DFT results

compound  symmetry  case  functional  remark  ionization energy [eV]
(100) triclinic RbICl surface  P-1, #2  13.7 Å thick  r²SCAN+D3(BJ)-ATM  -  5.52
(11-20) rhombohedral ordered GaP$_{0.2}$As$_{0.6}$Sb$_{0.2}$ surface  R3m, #160  8.1 Å thick  DFT-PBEsol  -  4.91
(100) tetragonal NbNaKOF$_5$ surface  P4/nmm, #129  11.9 Å thick  HLE16  -  10.08
(100) orthorhombic ordered Hg$_{0.5}$Zn$_{0.5}$Se surface  Pna2$_1$, #33  3.6 Å thick  BLYP+D3  -  5.30
(100) tetragonal In$_2$AgAsSe$_2$ surface  I-4m2, #119  4.3 Å thick  r²SCAN+D3(BJ)-ATM  -  4.75
orthorhombic BiSF  Pnma, #62  nanosheet, 3 monolayers  rVV10  -  6.14
GeS  -  $\mathrm{Al_{Ge}}$ in a sheet, substitution level 1/16  HISS  doubtful  5.32
(11-20) rhombohedral ordered In$_{0.2}$Al$_{0.8}$As$_{0.8}$Sb$_{0.2}$ surface  R3m, #160  4.1 Å thick  DFT (LDA)  -  5.57